ZrSc₇Pt₄Zn₂ (Cm, #8), middle pair by r2SCAN+rVV10 => DOS near EF (about ±0.4 eV) 0.641 states/eV per atom
Ga₄Al₂N₅P (R3, #146) by DFT (r2SCAN) => theoretical maximum bandgap in the neighbourhood of the Fermi energy 2.373 eV, theoretical gap between the highest occupied and lowest unoccupied levels 2.373 eV
Y3Au2Zn (P4/mmm), (110) surface, 10.1 Å film by DFT (r2SCAN) => work function Φ 3.45 eV
Ru2Co (P-6m2), (11-20) surface, 6.6 Å film by r2SCAN+rVV10 => work function Φ 4.46 eV
WRh₅ (P6̄2m, #189), neutral Rh-on-W antisite (Rh(W)), 36-atom supercell, Rh-rich conditions by DFT (r2SCAN) => formation enthalpy 0.06 eV
MgGaAlSe2Te2 (P1), Sb substituting for Se (site 1 of 2), 1 in 10 by hybrid DFT (HSE06) => unit-cell edge length a 6.005 Å, b-axis lattice constant 6.083 Å, unit-cell parameter c 7.013 Å, mean dopant–neighbour distance over the 3 closest atoms 2.678 Å, relative change in mean atomic volume 1.466 %
Sr₂InSn (Fm3̄m, #225) by DFT (r2SCAN) => unit-cell edge length a 8.100 Å
Sc₃SeS₂ (Immm, #71) by hybrid DFT (HSE06) (remark: doubtful: it includes the strain energy of another functional's geometry) => E_form -1.93 eV atom⁻¹